{"compound": "joséite-B (Bi4Te2S)", "method": "r²SCAN with spin-orbit coupling", "r2SCAN+SOC band gap [eV]": 0.00, "r2SCAN topological gap [eV]": 0.00}
{"compound": "monoclinic SiICl", "space_group": "P2_1/m, No. 11", "method": "HSE06+D3", "calculated Eg^dir [eV]": 2.10, "mass per unit volume [g/cm3]": 3.34, "ΔE vs. competing phases [meV atom⁻¹]": 66}
{"compound": "monoclinic AsOI", "space_group": "P2_1, No. 4", "method": "r²SCAN+D4", "ΔHf [eV per atom]": -0.8}
{"compound": "orthorhombic NbTc2Ge", "space_group": "Cmcm, No. 63", "method": "r²SCAN", "r2SCAN plasma frequency [eV]": 3.07, "ρ(300 K) for 8 nm × 8 nm wire from r2SCAN [μΩ cm]": 36.4, "phonon contribution to the resistivity at 77 K (Ziman formula, r2SCAN meta-GGA) [μΩ cm]": 5.59, "phonon-limited (1/ρ)(dρ/dT) at room temperature from r2SCAN [% per K]": 0.37, "Drude relaxation time at room temperature (r2SCAN) [fs]": 12.3, "ρ_max/ρ_min over crystal directions in r2SCAN": 3.73}
{"compound": "monoclinic Li3Mg4TaO8", "space_group": "Cm, No. 8", "method": "G₀W₀@r²SCAN", "minimum direct G0W0 band gap (r2SCAN starting point) [eV]": 5.96, "difference between the direct and fundamental band gaps (G0W0 from r2SCAN) [eV]": 0.00}
{"compound": "monoclinic magnesium thiocyanate", "space_group": "C2/m, No. 12", "method": "r²SCAN", "high-frequency dielectric constant": 3.06, "wavenumber of the lowest optical phonon at the Γ point [cm^-1]": 116, "highest optical phonon frequency for q → 0 including the nonanalytic term [cm^-1]": 2234}
{"compound": "trigonal Na2Sb(AsF6)F6", "space_group": "P-3, No. 147", "method": "r²SCAN", "net magnetization [μB per atom]": 0.0}
{"compound": "CaThB4C4", "space_group": "P4/m", "method": "PBEsol", "ΔHf [eV per atom]": -0.4}
{"compound": "wurtzite zinc(II) sulfide", "space_group": "P6_3mc, No. 186", "system": "temperature: 300, bands: hse06, carriers: holes, doping: 19", "method": "AMSET (r²SCAN's bands fitted to HSE06's, with spin-orbit coupling)", "hole mobility at room temperature (AMSET) [cm² V⁻¹ s⁻¹]": 23, "hole drift mobility along the second-best axis at room temperature from AMSET [cm² V⁻¹ s⁻¹]": 26, "relative contribution of polar optical phonons to hole scattering in the pure crystal at room temperature [%]": 91, "Fröhlich scattering rate for holes in the pristine material at room temperature [per ps]": 64.1, "μp from AMSET at room temperature and 10¹⁹ holes/cm³ [cm² V⁻¹ s⁻¹]": 21, "AMSET electrical conductivity at room temperature for a hole concentration of 10¹⁹ cm⁻³ [S/cm]": 33, "experimental value": "ZnS (β, zincblende, F-43m): hole mobility = 10 cm²/(V s)"}
{"compound": "monoclinic Ni3FeO4", "space_group": "C2/m, No. 12", "method": "harmonic phonons (r²SCAN+U, with PBEsol+U's Born charges)", "lowest optical phonon frequency at Γ from r2SCAN+U (negative if imaginary) [cm^-1]": 171, "r2SCAN+U maximum zone-center phonon frequency without the nonanalytic correction [cm^-1]": 553, "r2SCAN+U frequency of the lowest cell-doubling zone-boundary phonon (imaginary modes listed as negative) [cm^-1]": 105, "r2SCAN+U most negative phonon frequency (0 if no imaginary modes) [cm^-1]": 0, "highest lattice vibrational frequency from r2SCAN with a Hubbard U correction [cm^-1]": 578, "r²SCAN+U mean phonon frequency ⟨ω⟩ [cm^-1]": 314}
{"compound": "orthorhombic NaAgO2", "space_group": "Cmcm, No. 63", "method": "r²SCAN", "mass per unit volume [g/cm3]": 4.71, "ΔE vs. competing phases [meV atom⁻¹]": 71, "cohesion energy [eV per atom]": 3.15}
{"compound": "tetragonal YZrSb", "space_group": "I4/mmm, No. 139", "method": "r²SCAN+rVV10, for the best-conducting or the mean polarisation", "lowest plasmon energy for the electric field along the most conductive direction or averaged over directions [eV]": 16.13}
{"compound": "tetragonal CsCuCdS2", "space_group": "I-4m2, No. 119", "method": "r²SCAN+rVV10", "mass per unit volume [g/cm3]": 5.14, "ΔE vs. competing phases [meV atom⁻¹]": 47, "cohesion energy [eV per atom]": 3.32}
{"compound": "monoclinic NbO2(ClO2)", "space_group": "C2, No. 5", "method": "r²SCAN+rVV10", "V/N [A^3/atom]": 15}
{"compound": "monoclinic Rb3H2(OH)", "space_group": "Pm, No. 6", "method": "r²SCAN+rVV10", "net magnetization [μB per atom]": 0.0}
{"compound": "tetragonal BaAcTe2F3", "space_group": "P4mm, No. 99", "method": "r²SCAN+rVV10", "ΔHf [eV per atom]": -3.0}
{"compound": "Na2PbS2", "space_group": "P-3m1", "method": "DD-r²SCANH with spin-orbit coupling", "smallest vertical gap relative to the band gap Eg, both from DD-r2SCANH [eV]": 0.17}
{"compound": "tetragonal Pt2Cd2In", "space_group": "P4/mbm, No. 127", "method": "r²SCAN", "net magnetization [μB per atom]": 0.0}
{"compound": "monoclinic Li3Co5O10", "space_group": "C2/m, No. 12", "system": "element: Li", "method": "harmonic phonons (r²SCAN+U, with PBEsol+U's Born charges)", "lowest optical phonon frequency at Γ from r2SCAN+U (negative if imaginary) [cm^-1]": 165, "r2SCAN+U maximum zone-center phonon frequency without the nonanalytic correction [cm^-1]": 655, "r2SCAN+U frequency of the lowest cell-doubling zone-boundary phonon (imaginary modes listed as negative) [cm^-1]": 58, "r2SCAN+U most negative phonon frequency (0 if no imaginary modes) [cm^-1]": 0, "highest lattice vibrational frequency from r2SCAN with a Hubbard U correction [cm^-1]": 695, "r²SCAN+U mean phonon frequency ⟨ω⟩ [cm^-1]": 432}
{"compound": "tetragonal Li2Al3Sn", "space_group": "P4/mmm, No. 123", "method": "r²SCAN", "net magnetization [μB per atom]": 0.0}
{"compound": "trigonal Ge2P2S6", "space_group": "P3, No. 143", "method": "r²SCAN+D4", "mass per unit volume [g/cm3]": 2.91}
{"compound": "BaO", "space_group": "F-43m", "method": "r²SCAN", "mh* along the heaviest direction [m_0]": 2.37, "splitting between the top two valence bands at the VBM [eV]": 0.00, "minimum energy separation to the next conduction band for states near the CBM [eV]": 4.36, "closest approach in energy of the top valence band to the next lower band around the VBM [eV]": 0.00, "energy of the lowest opposite-spin conduction state above the conduction band minimum [eV]": 0.00, "magnitude of the exchange splitting of the valence band edge [eV]": 0.00}
{"compound": "trigonal Be3CrO6", "space_group": "P31m, No. 157", "method": "TASK", "calculated band-gap energy [eV]": 2.0}
{"compound": "rhombohedral Na7Pd3As", "space_group": "R3m, No. 160", "system": "spin polarization neglected", "method": "r²SCAN", "ΔHf [eV per atom]": -0.2}
{"compound": "tetragonal Rh2PtBe4", "space_group": "I4/mmm, No. 139", "method": "r²SCAN+rVV10", "largest plasma energy ħω_p along any direction [eV]": 6.99, "difference between the maximum and minimum plasma frequencies [eV]": 2.88}
{"compound": "cubic Cd2Al3O6", "space_group": "I-43m, No. 217", "method": "r²SCAN", "net magnetization [μB per atom]": 0.0}
{"compound": "rhombohedral Ca2CoTaO6", "space_group": "R-3, No. 148", "method": "r²SCAN+U", "V/N [A^3/atom]": 11}
{"compound": "CsSeCN", "space_group": "P4/nmm", "method": "DD-RSH-CAM with spin-orbit coupling", "calculated band-gap energy [eV]": 6.3}
{"compound": "monoclinic Cs3LiAuI5", "space_group": "Cm, No. 8", "method": "r²SCAN+rVV10", "V/N [A^3/atom]": 41}
{"compound": "cubic K2NaLuCl6", "space_group": "Fm-3m, No. 225", "method": "r²SCAN+rVV10", "mass per unit volume [g/cm3]": 2.90, "ΔE vs. competing phases [meV atom⁻¹]": 38, "cohesion energy [eV per atom]": 3.95}
{"compound": "orthorhombic YIn2", "space_group": "Imma, No. 74", "method": "PBEsol, Reuss's bound at 300 K", "bulk modulus in the Reuss approximation at room temperature calculated with the PBEsol functional [GPa]": 59.4}
{"compound": "orthorhombic yttrium indium oxide", "method": "at 0 K, the Pockels tensor", "largest linear electro-optic coefficient at constant strain [pm/V]": 0.00, "maximum clamped n³r/ε (ε along the applied field) [pm/V]": 0.00, "maximum clamped electro-optic figure of merit n³r [pm/V]": 0.0}